Computed values

monoclinic zirconia (No. 14), C at an interstitial site, charge +1, spin 1/2, about C1 symmetry, nucleus: Zr with 7 O at 2.07 to 2.37 Å and 1 C at 2.34 Å, 2.34 Å from the atom with the most spin by HSE06 (remark: this charge is never the stable one; the isotropic part is numerically unsure by about 3 MHz; the isotropic part lacks core polarization) => A(⁹¹Zr) principal value (smallest in magnitude) 8.65 MHz, ⁹¹Zr principal hyperfine coupling constant of intermediate magnitude 9.91 MHz, largest-magnitude principal value of the ⁹¹Zr hyperfine tensor 11.1 MHz
β-Si3N4(0001) with 6.0 NH2 and 6.0 NH per nm², etch step (*N)SnF3 + HCl(g) → *NH + SnClF3(g) (HCl breaking the last Sn-N back bond; once the site has reacted with 2 HF; Sn in place of the reacting Si atom; the site also has a dative bond to *NH; the site also has a dative bond to *NH2), 1.50 nm² cell by r2SCAN+rVV10 => change in zero-point energy upon adsorption, before reaction 0.04 eV, ZPE(separated products) − ZPE(separated reactants) 0.07 eV
SiO2 on Si(001) (model 3), Si atom (bonded to 4 Si at 2.39 to 2.55 Å; 0.8 Å from the defect's centre; 4.2 Å into the Si from the interface) at a Si vacancy (charge -1; spin moment 1 μB; 4.8 Å into the Si from the interface) in a stack by PBEsol ΔSCF on HSE06 geometries (remark: atoms' shifts narrowly missed their lab check; one small model of the interface; the mean of any spin-split line; atoms move off their sites; the frozen core made Si's shifts 12% too large in test molecules) => ΔEB(Si 2p) relative to the same atom in the defect-free system 0.21 eV
extra Se atom at an interstitial site inside free-standing Janus monolayer MoSSe in the 2H phase by dielectric-dependent range-separated hybrid r2SCAN (remark: the same atoms are lower as another defect; such values missed their lab check) => trap level Et − Ev (0/−) 2.45 eV, trap depth Ec − Et (0/−) 0.14 eV, (0/-1) charge transition level relative to the vacuum level -3.88 eV
amorphous In-Ga-Zn oxide (In:Ga:Zn = 4:2:3), O atom (bonded to 3 In; 3.71 Å from the defect) at an O vacancy (charge 0; the missing O was bonded to 1 In, 1 Ga and 1 Zn; nearest metals Ga at 1.6 Å, Zn at 1.7 Å, In at 2.3 Å, In at 3.0 Å and Zn at 3.1 Å) by HSE06 on r2SCAN geometries (remark: such values missed their lab check; a learned potential made the glass) => C_Q(¹⁷O) 4.52 MHz
(Si_Al, C_N) defect pair at the 180° domain wall parallel to (11-20) in hexagonal wurtzite AlN, armchair inversion DW, two-site defect carrying charge 0 at (0.333, 0.667, 0) and (-0.333, 0.333, 0) in the high-symmetry nonpolar cell, 1 per 107 Å² of DW, motion in the flat-wall approximation by r2SCAN on r2SCAN+rVV10 geometries (remark: not checked against measurements) => overall barrier to wall passage through the defect, lower-barrier direction 2.419 eV, Ea for domain-wall motion past the defect (overall, hard direction) 2.459 eV, activation energy for motion of an equal area of pristine domain wall 2.048 eV
the aqueous conversion of [MoO2(H3SiO4)(OH)(H2O)2] (distorted octahedral, singlet, ligand bound by 1 O, protonated at O ×3) to [MoO2(H3SiO4)(OH)] (tetrahedral, singlet, ligand bound by 1 O, protonated at O ×3), balanced by liquid water; ligand, in any protonation state: silicate by r2SCAN-D4/SMD//B3LYP-D4 with no outer waters (remark: not checked against measurements) => standard free energy change ΔG° at 25 °C -3.7 kJ/mol
wurtzite AlN with B on 12.5% of the cation sites and Y on 12.5% of the cation sites, stress-free, one quasi-random Al36B6Y6N48 cell, single domain by LDA (remark: not checked against measurements) => C11 291 GPa, C12 139 GPa, C13 129 GPa, C33 278 GPa, C44 92 GPa
dissociative electron ionisation of isolated InH2(OH) (products: InH2, OH⁺, 2 e⁻) by PBE0-D3(BJ)//ωB97X-D3(BJ) (remark: not checked against measurements) => thermodynamic threshold energy at 0 K 16.74 eV
dissociative electron ionisation of an isolated GaF2Cl molecule into GaF2⁺, atomic chlorine and 2 outgoing electrons by B2GP-PLYP-D3(BJ)//ωB97X-D3(BJ) (remark: not checked against measurements) => thermodynamic threshold energy at 0 K 13.32 eV
wurtzite GaN with La on 4.17% of the cation sites, stress-free, one quasi-random Ga46La2N48 cell, single domain by HSE06 (remark: not checked against measurements) => piezoelectric coefficient e33 0.83 C m⁻², piezoelectric coefficient e31 -0.43 C m⁻², piezoelectric coefficient e15 -0.34 C m⁻², e31,f piezoelectric coefficient of a substrate-clamped film -0.66 C m⁻²
H2S/(2×2)-O/Ru(0001) with a quarter monolayer of hcp-site O, molecularly adsorbed at 0.99 per nm² by vdW-DF2 (remark: not checked against measurements) => adsorption energy, defined as E(adsorbate/surface) − E(surface) − E(free adsorbate) -0.88 eV
non-crystalline In–Ga–Zn oxide with [In]:[Ga]:[Zn] = 3:2:1, In atom (with a share of the trapped electrons; neighbours O at 2.04, 2.18, 2.19 and 2.50 Å; nearest metal Ga at 2.94 Å; 4.62 Å from the defect) at an O vacancy holding one H (charge -1; as H on metal; the missing O was bonded to 2 In and 2 Ga; nearest metals In at 2.0 Å, In at 2.3 Å, Ga at 2.3 Å, Ga at 2.3 Å and In at 2.9 Å) by r2SCAN ΔSCF (remark: not checked against measurements; a learned potential made the glass; it may ionize in a larger cell; metals trap two of the electrons, and in HSE06 such forms are almost never as stable as charge +1; without the cell's charged background, about 0.2 eV higher per unit of positive charge) => In 3d chemical shift in binding energy, referenced to the average of all In sites in the defect-free film -0.92 eV
N vacancy close to the GaN(1-100)/SiO2 interface, 0.6 Å into the GaN from interface 2, at a site bonded to 3 Ga + 1 Si, Fermi level at the VBM of GaN, against N2 molecules by r2SCAN (remark: one site in one model; not checked against measurements) => defect formation energy E_f for q = -1 6.47 eV
3C-silicon carbide, substitutional Sn on the Si site, 1 × 10²⁰ neutral defects per cubic centimeter by PBEsol (partly with r2SCAN force constants) + T-matrix and Boltzmann transport (remark: the same calculation in r2SCAN missed its lab check; from a small supercell, whose images affect the defect strongly) => mean phonon scattering rate at 2 THz due solely to defect-induced IFC changes 0.015 ns⁻¹, mean phonon scattering rate at 3 THz due solely to defect-induced IFC changes 0.11 ns⁻¹, mean phonon scattering rate at 4 THz due solely to defect-induced IFC changes 0.54 ns⁻¹, mean phonon scattering rate at 6 THz due solely to defect-induced IFC changes 7.9 ns⁻¹, mean phonon scattering rate at 8 THz due solely to defect-induced IFC changes 50 ns⁻¹, mean phonon scattering rate at 12 THz due solely to defect-induced IFC changes 14 ns⁻¹
pseudomorphic Al on clean TaC(100), 2 monolayers by r2SCAN+rVV10 => work function 4.24 eV, shortest bond from the contact layer to a substrate C atom 2.00 Å, Bader charge q per atom, first atomic layer 0.63 e, surface-layer spin moment per atom, magnitude, from Hirshfeld analysis 0.00 μ_B